Simulation summary

InTlH6 (Fm-3m) by SevenNet-0 (machine-learned potential) -> formation energy 0.36 eV atom⁻¹